Calculated properties

Ga<sub>2</sub>In<sub>2</sub>Se<sub>3</sub>Te, 2D sheet, +0.75% equibiaxial in-plane strain by HSE06@PBE (remark: doubtful) -> conduction band minimum below the vacuum level 3.89 eV
Cl<sub>2</sub>I<sub>2</sub>MnPb, 2D sheet, +2.4% equibiaxial in-plane strain by revPBE -> conduction band minimum below the vacuum level 3.77 eV
SnPbSSe, sheet by HSEsol (remark: doubtful) -> conduction band minimum below the vacuum level 2.70 eV
CuBr (copper(I) bromide), 2D sheet, using the CuI cell parameters by PBEsol -> conduction band minimum below the vacuum level 3.73 eV
BiCdSbTe<sub>4</sub>, 2D sheet by PBEsol -> conduction band minimum below the vacuum level 4.41 eV
Sb<sub>2</sub>S<sub>3</sub> (antimony trisulfide), 2D sheet by SCAN -> conduction band minimum below the vacuum level 5.20 eV
Sb<sub>2</sub>Te<sub>3</sub> (antimony telluride), 2D sheet, +1% equibiaxial in-plane strain by HSE06@PBE -> conduction band minimum below the vacuum level 4.32 eV
GaInSSe, 2D sheet by HSE06 (remark: doubtful) -> conduction band minimum below the vacuum level 3.97 eV
BN (boron nitride), 2D sheet, +2.4% equibiaxial in-plane strain by PW91 -> conduction band minimum below the vacuum level 1.46 eV
MoSe<sub>4</sub>W, 2D sheet by PBE -> conduction band minimum below the vacuum level 3.77 eV
GeSb<sub>2</sub>Se<sub>4</sub>, 2D sheet, +0.8% equibiaxial in-plane strain by vdW-DF-cx (remark: doubtful) -> conduction band minimum below the vacuum level 4.87 eV
GaS (gallium(II) sulfide), 2D sheet, +1.2% equibiaxial in-plane strain by LDA -> conduction band minimum below the vacuum level 3.77 eV
WS<sub>2</sub> (tungsten disulfide), 2D sheet, +1% equibiaxial in-plane strain by PBE -> conduction band minimum below the vacuum level 4.06 eV
CdCl<sub>4</sub>Sn, 2D sheet by PBEsol -> conduction band minimum below the vacuum level 3.89 eV
YOCl (yttrium oxychloride), 2D sheet, using the BiOCl cell parameters by HSE06@PBE -> conduction band minimum below the vacuum level 1.95 eV
Ba<sub>3</sub>O<sub>4</sub>Sn, 2D sheet, uniaxially strained by +2% along a shortest lattice vector, transverse dimensions unchanged by LAK (remark: doubtful) -> conduction band minimum below the vacuum level 3.17 eV
MgZnBr4, sheet, on the lattice of MgCdBr4 by PBE -> conduction band minimum below the vacuum level 3.56 eV
ZrS<sub>2</sub> (zirconium disulfide), 2D sheet, -1% equibiaxial in-plane strain by PBE -> conduction band minimum below the vacuum level 5.32 eV
Ge<sub>2</sub>S<sub>5</sub>Sc<sub>2</sub>, 2D sheet by HSE06 -> conduction band minimum below the vacuum level 4.83 eV
SnS (tin monosulfide), 2D sheet by r²SCAN (remark: doubtful: it relaxed to a cell whose proportions differ from the given one's by over 8%) -> conduction band minimum below the vacuum level 3.09 eV
BiSb3Se3Te3, sheet by HSE06@PBE (remark: doubtful) -> conduction band minimum below the vacuum level 4.44 eV
CdCl<sub>2</sub> (cadmium chloride), 2D sheet, -0.8% equibiaxial in-plane strain by LDA -> conduction band minimum below the vacuum level 3.97 eV
MoS<sub>4</sub>W, 2D sheet, using the WMoSe<sub>4</sub> cell parameters by revPBE -> conduction band minimum below the vacuum level 4.73 eV
In<sub>2</sub>SeTe, 2D sheet by HSE06@PBE (remark: doubtful) -> conduction band minimum below the vacuum level 3.99 eV